Within ωB97M-V//r2SCAN+rVV10, the reaction O-H* + GaMe3 → O-GaMe2* + CH4 (GaMe3 = trimethylgallium) at a full inhibitor layer of (dimethylamino)trimethylsilane (bound by SiMe3(NMe2) + H* → SiC3H9* + C2H7N; 2.5 per nm²) on amorphous HfO2 with 6.7 OH per nm² (1.19 nm² cell) (remark: not checked against measurements; one patch of a glass that a learned potential made) is found to have a transition-state energy relative to the separated reactants of -0.11 eV, an ETS − EIS, with the adsorbed state as initial state (IS) of 0.79 eV, a ΔETS = ETS(with inhibitor) − ETS(without inhibitor), best site on each surface of 0.26 eV, a final-state energy with products adsorbed, relative to reactants at infinite separation of -1.72 eV and a ΔEr for non-interacting reactants going to non-interacting products of -1.64 eV.
Bis(cyclopentadienyl)nickel adsorbed on a full inhibitor layer of butanethiol (bound by BuSH → C4H9S* + ½ H2; 5.6 per nm²), less one molecule per cell, on bare TiN(100) (1.78 nm² cell, gas at 10 Pa) was studied in transition-state theory on r2SCAN+rVV10 (remark: not checked against measurements; the reference layer relaxed to a lower form; with estimated vibrations), where its log10 of the equilibrium fractional coverage by the intact molecule at 250 °C, ignoring reactions equals -8.9.